Simulation summary

Task: estimate the SCAN result for TaTe₂H (No. 160) (remark: doubtful).
Answer: direction-averaged hole mass m_h (harmonic mean) 0.399 mₑ